Computed values

Formula  Space group  Functional  Net magnetic moment [μB per atom]
rhombohedral CoF$_6$Na  R$\bar{3}$  BLYP  0.2